Simulation summary

Crystal & Space group & System & Functional & Remark & Result \\
\hline
bare GaN(10-10) & - & band of the antisymmetric Ga-N stretch of N bonded to three Ga and Hf (the 2nd highest in wavenumber of 3 such; 2 modes per cell) at the reacting site after the step Hf(NMe2)4 → Hf(NMe2)3* + NMe2*, 1.0 nm² cell & rev-vdW-DF2 & the product may have lower forms & intensity-weighted mean harmonic frequency 589 cm^-1 \\
ordered Hf$_{0.5}$Zr$_{0.5}$O$_2$ & Pc & N–Ga complex (N$_{\mathrm{O}}$–Ga$_{\mathrm{Hf}}$), polar orthorhombic phase, Hf and Zr in alternate (001) planes, charge +1, at a 3-fold site of O, C1 symmetry, local vibrational mode: the only one, mainly a stretch of O-N & PBEsol at r2SCAN's lattice & its lab check passed, but had no case like this & harmonic wavenumber ν̃ 1015 cm^-1 \\
amorphous Si$_3$N$_4$ slab bearing 4.3 NH$_2$ and 4.3 NH per square nanometer of surface & - & band of the symmetric N-H stretch of hydrogen-bonded NH2 bonded to Si (one mode per cell) at the reacting site before the step N-H* + Hf(NMe2)4 → N-Hf(NMe2)3* + HNMe2, cell covering 1.2 square nanometres & rev-vdW-DF2 & such values missed their lab check in r2SCAN+rVV10; one small patch, and a learned potential made the glass & band position (harmonic approximation) 3410 cm^-1 \\
baddeleyite-type hafnium oxide & - & Si–Si complex (Si$_{\mathrm{Hf}}$–Si$_{\mathrm{Hf}}$), charge +1, C1 symmetry, local vibrational mode: the highest of 2, mainly a stretch of O-Si & PBEsol at r2SCAN's lattice & its lab check passed, but had no case like this & harmonic vibrational frequency (96-site supercell, single k-point) 906 cm^-1 \\
m-zirconia & - & Si–Nb complex (Si$_{\mathrm{Zr}}$–Nb$_{\mathrm{Zr}}$), charge +1, C1 symmetry, local vibrational mode: the highest of 2, mainly a stretch of O-Si & PBEsol at r2SCAN's lattice & its lab check passed, but had no case like this & harmonic wavenumber ν̃ 907 cm^-1 \\
SiO$_2$(101) (α-cristobalite, 4.9 single silanols/nm²) & - & band of the bend of OH bonded to Si (one mode per cell) at the reacting site after the step O-H* + Hf(OEt)4 → O-Hf(OEt)3* + EtOH, cell covering 1.6 square nanometres & DFT-PBEsol & such values missed their lab check in r2SCAN+rVV10; the product may have lower forms & band position (harmonic approximation) 1118 cm^-1 \\
cubic Y2O3 & Ia-3 & Ge on Y's site next to Si on Y's site, charge +2, C1 symmetry, local vibrational mode: the 2nd highest of 4 found about its light atoms & RPBE at r2SCAN's lattice & its lab check passed, but had no case like this & harmonic wavenumber ν̃ 752 cm^-1 \\
bare Si(001)-2×1 & - & band of the Si-O stretch of OH bonded to Si (mixed with the motion of the slab's own bonds; bend of OH bonded to Si; one mode per cell) at the reacting site after the step H2O(g) → OH* + H* (at the two atoms of one dimer (bare Si and bare Si)), cell covering 2.4 square nanometres & DFT-PBEsol & the product may have lower forms & band position (harmonic approximation) 860 cm^-1 \\
hexagonal germanium dioxide & - & P–Al complex (P$_{\mathrm{Ge}}$–Al$_{\mathrm{Ge}}$), charge 0, C1 symmetry, local vibrational mode: the 10th highest of 12, in a phonon gap & DFT-r2SCAN & its lab check passed, but had no case like this & harmonic wavenumber ν̃ 381 cm^-1 \\
diamond (carbon) & - & C–Ge complex (C$_{\mathrm{i}}$–Ge$_{\mathrm{C}}$), charge -2, Cs symmetry, local vibrational mode: the 5th highest of 5 found about its light atoms, mostly of atoms other than the defect's C & DFT-r2SCAN & the defect has a further local mode, which wasn't calculated & harmonic wavenumber ν̃ 1388 cm^-1 \\
bixbyite indium oxide & Ia$\bar{3}$ & Mg dopant on an In site (Mg$_{\mathrm{In}}$), charge -1, S6 symmetry, local vibrational mode: the only one, in a phonon gap & RPBE at r2SCAN's lattice & its lab check passed, but had no case like this; may lie within the host's longitudinal optical band & harmonic wavenumber ν̃ 272 cm^-1 \\
bare Rh(111) & - & band of the symmetric Rh-C stretch of CH3 bonded to three Rh (one mode per cell) at the reacting site after the step InMe3 → InMe2* + Me*, 1.0 nm² cell & rev-vdW-DF2 & such values missed their lab check in r2SCAN+rVV10; the product may have lower forms & band position (harmonic approximation) 350 cm^-1 \\
zinc blende cadmium telluride & - & P dopant on a Te site (P$_{\mathrm{Te}}$), charge -1, Td symmetry, local vibrational mode: the only one, 3-fold degenerate & HSE06 at r2SCAN's lattice & - & harmonic vibrational frequency (64-site supercell, single k-point) 306 cm^-1 \\
Mo(110), with half a layer of O in threefold hollows (2×1) & - & band of the N-H stretch of NH bonded to two Mo and N (one mode per cell) at the reacting site after the step N2H4 → NHNH2* + H* (N2H4 dissociates at a bond to H), 1.1 nm² cell & r2SCAN+rVV10 & such values missed their lab check in r2SCAN+rVV10; the product may have lower forms & band position (harmonic approximation) 3384 cm^-1; Morse estimate of the anharmonic vibrational wave number 3211 cm^-1; ν̃_harm with H replaced by ²H 2476 cm^-1 \\
bare Ru(0001) surface & - & band of the wag of H bonded to B and Ru (the higher in wavenumber of 2 such; one mode per cell) at the reacting site after the step BH3 → BH2* + H*, cell covering 1.0 square nanometres & r2SCAN+rVV10 & such values missed their lab check in r2SCAN+rVV10; the product may have lower forms & band position (harmonic approximation) 624 cm^-1; ν̃_harm with H replaced by ²H 471 cm^-1 \\
zinc-blende ZnSe & F-43m & interstitial H next to interstitial H, charge 0, D2d symmetry, local vibrational mode: the 3rd highest of 3, mainly a rattling of the whole H2 molecule & RPBE at r2SCAN's lattice & - & harmonic vibrational frequency (64-site supercell, single k-point) 599 cm^-1 \\